First-principles data

We ran transition-state theory on optB88-vdW//r²SCAN+rVV10 on the reaction OH* + EtOH → OEt* + H2O (EtOH = ethanol) on amorphous Al2O3 surface bearing 7.2 OH groups per nm² (1.11 nm² slab cell, gas phase at 10 Pa) (remark: not checked against measurements; one patch of a glass that a learned potential made; the slab has a lower form) and found that its Arrhenius activation energy of desorption of the gaseous product (250 °C) is 0.34 eV and its log10 of the rate constant of desorption of the gaseous product in s⁻¹ (250 °C) is 13.0. We ran transition-state theory on rev-vdW-DF2//r²SCAN+rVV10 on the reaction Mo(cht)(CO)3 → Mo(cht)(CO)2* + CO (Mo(cht)(CO)3 = tricarbonyl(cycloheptatriene)molybdenum) on amorphous Ta2O5 surface bearing 4.7 OH groups per nm² (1.27 nm² slab cell, gas phase at 10 Pa) (remark: not checked against measurements; one patch of a glass that a learned potential made; other bonds change too; the slab has a lower form) and found that its Arrhenius activation energy of desorption of the gaseous product (250 °C) is 0.35 eV and its log10 of the rate constant of desorption of the gaseous product in s⁻¹ (250 °C) is 12.0. We ran transition-state theory on r²SCAN+rVV10 on the reaction O-H* + Ru(acac)2(CO)2 → O-Ru(acac)(CO)2* + Hacac (Ru(acac)2(CO)2 = bis(acetylacetonato)dicarbonylruthenium) on OH-terminated a-WO3 (4.1 OH/nm²) as a model for tungsten native oxide (1.46 nm² slab cell, gas phase at 10 Pa) (remark: not checked against measurements; one patch of a glass that a learned potential made) and found that its Arrhenius activation energy of desorption of the gaseous product (250 °C) is 0.77 eV, its log10 of the prefactor of desorption of the gaseous product in s⁻¹ (250 °C) is 18.6 and its log10 of the rate constant of desorption of the gaseous product in s⁻¹ (250 °C) is 11.2. We ran transition-state theory on optB88-vdW//r²SCAN+rVV10 on the reaction [CHO2]* + Ru(EtCp)2 → EtCp* + [CHO2]Ru(EtCp) (Ru(EtCp)2 = bis(ethylcyclopentadienyl)ruthenium) at a full inhibitor layer of HCOOH (bound by HCOOH + OH* → CHO2* + H2O; 4.1 per nm²) on amorphous SiO2 surface bearing 4.1 OH groups per nm² (1.45 nm² slab cell, gas phase at 10 Pa) (remark: not checked against measurements; one patch of a glass that a learned potential made; the slab has a lower form; with estimated vibrations) and found that its Arrhenius activation energy of desorption of the gaseous product (250 °C) is 1.19 eV and its log10 of the rate constant of desorption of the gaseous product in s⁻¹ (250 °C) is 7.5. We ran transition-state theory on ωB97M-V//r²SCAN+rVV10 on the reaction [C6H13S]* + HfCl4 → Cl* + [C6H13S]HfCl3 at a full inhibitor layer of hexanethiol (bound by HexSH + OH* → C6H13S* + H2O; 4.2 per nm²) on amorphous HfO2 surface bearing 6.7 OH groups per nm² (1.19 nm² slab cell, gas phase at 10 Pa) (remark: not checked against measurements; in the adsorbed product the ligand only bridges to the surface; one patch of a glass that a learned potential made; other bonds change too; the separated products may be too high; with estimated vibrations) and found that its Arrhenius activation energy of desorption of the gaseous product (250 °C) is 1.12 eV and its log10 of the rate constant of desorption of the gaseous product in s⁻¹ (250 °C) is 9.7. We ran transition-state theory on rev-vdW-DF2//r²SCAN+rVV10 on the reaction OH* + aniline → NHPh* + H2O on β-Si3N4(0001) with 6.0 OH and 6.0 NH per nm² (1.50 nm² cell, gas at 10 Pa) (remark: not checked against measurements; the slab has a lower form) and found that its Arrhenius activation energy of desorption of the gaseous product (250 °C) is 0.35 eV and its log10 of the rate constant of desorption of the gaseous product in s⁻¹ (250 °C) is 11.8. We ran transition-state theory on r²SCAN+rVV10 on the reaction C4H10N* + H2 → BuNH2 + H* at a full inhibitor layer of butylamine (bound by BuNH2 → C4H10N* + ½ H2; 6.1 per nm²) on bare Cu(111) (1.48 nm² cell, gas at 10 Pa) (remark: this method missed its lab check on layers' densities and losses; with estimated vibrations) and found that its Arrhenius activation energy of desorption of the gaseous product (250 °C) is 0.88 eV, its log10 of the prefactor of desorption of the gaseous product in s⁻¹ (250 °C) is 18.3 and its log10 of the rate constant of desorption of the gaseous product in s⁻¹ (250 °C) is 9.9. When the reaction C7H5O* + H2 → benzaldehyde + H* at a full inhibitor layer of benzaldehyde (bound by benzaldehyde → C7H5O* + ½ H2; 2.0 per nm²) on clean (110) surface of molybdenum (1.54 nm² slab cell, gas phase at 10 Pa) is calculated with transition-state theory on rev-vdW-DF2//r²SCAN+rVV10 (remark: r2SCAN+rVV10 missed its lab check on layers' densities and losses), the Arrhenius activation energy of desorption of the gaseous product (250 °C) is 3.64 eV and the log10 of the rate constant of desorption of the gaseous product in s⁻¹ (250 °C) is -15.3. When the reaction OH* + AcOH → OAc* + H2O (AcOH = acetic acid) on hydroxylated m-ZrO2(-111) surface (4.5 bridging OH/nm²) (1.33 nm² slab cell, gas phase at 10 Pa) is calculated with transition-state theory on optB88-vdW//r²SCAN+rVV10 (remark: not checked against measurements; an upper limit; the product isn't quite the equation's), the Arrhenius activation energy of desorption of the gaseous product (250 °C) is 0.41 eV and the log10 of the rate constant of desorption of the gaseous product in s⁻¹ (250 °C) is 12.6. When the reaction O-H* + MoCl5 → O-MoCl4* + HCl on Cu native-oxide surrogate, Cu2O(100) with 5.6 bridging OH per square nanometer (1.43 nm² slab cell, gas phase at 10 Pa) is calculated with transition-state theory on HSE06-D3(BJ)//r²SCAN+rVV10 (remark: not checked against measurements; its electronic state is in doubt), the Arrhenius activation energy of desorption of the gaseous product (250 °C) is 0.37 eV and the log10 of the rate constant of desorption of the gaseous product in s⁻¹ (250 °C) is 12.1. We ran transition-state theory on optB88-vdW//r²SCAN+rVV10 on the reaction O-H* + MoO2Cl2 → O-MoO2Cl* + HCl at a full inhibitor layer of 3-hexyne (bound by hexyne + H* → C6H11*; 2.7 per nm²) on amorphous TiO2 surface bearing 4.1 OH groups per nm² (1.46 nm² slab cell, gas phase at 10 Pa) (remark: not checked against measurements; one patch of a glass that a learned potential made; the separated products may be too high; with estimated vibrations) and found that its Arrhenius activation energy of desorption of the gaseous product (400 °C) is 0.43 eV and its log10 of the rate constant of desorption of the gaseous product in s⁻¹ (400 °C) is 11.8. We ran transition-state theory on r²SCAN+rVV10 on the reaction OH* + aniline → NHPh* + H2O on amorphous InGaZnO4 surface bearing 6.9 OH groups per nm² (1.16 nm² slab cell, gas phase at 10 Pa) (remark: not checked against measurements; one patch of a glass that a learned potential made; other bonds change too; the slab has a lower form) and found that its Arrhenius activation energy of desorption of the gaseous product (250 °C) is 1.02 eV, its log10 of the prefactor of desorption of the gaseous product in s⁻¹ (250 °C) is 17.2 and its log10 of the rate constant of desorption of the gaseous product in s⁻¹ (250 °C) is 7.4. We ran transition-state theory on rev-vdW-DF2//r²SCAN+rVV10 on the reaction [C4H10O3P]H* + Hf(NEtMe)4 → [C4H10O3P]Hf(NEtMe)3* + HNEtMe (Hf(NEtMe)4 = tetrakis(ethylmethylamido)hafnium) at a full inhibitor layer of butylphosphonic acid (bound by BuPO3H2 → PC4H10O3* + ½ H2; 5.7 per nm²), less one molecule per cell, on clean (0001) surface of ruthenium (1.57 nm² slab cell, gas phase at 10 Pa) (remark: not checked against measurements; a chelated product may be lower; a product has no bond to the surface, and might desorb; the reference layer relaxed to a lower form; the separated products may be too high; with estimated vibrations) and found that its Arrhenius activation energy of desorption of the gaseous product (250 °C) is 0.78 eV and its log10 of the rate constant of desorption of the gaseous product in s⁻¹ (250 °C) is 8.7. When the reaction OH* + H2 → H* + H2O on model ruthenium native oxide, disordered RuO2 on Ru(0001), OH density 3.8 per nm² (1.57 nm² slab cell, gas phase at 10 Pa) is calculated with transition-state theory on rev-vdW-DF2//r²SCAN+rVV10 (remark: not checked against measurements; its electronic state is in doubt; one patch of a glass that a learned potential made), the Arrhenius activation energy of desorption of the gaseous product (250 °C) is 1.03 eV and the log10 of the rate constant of desorption of the gaseous product in s⁻¹ (250 °C) is 7.0.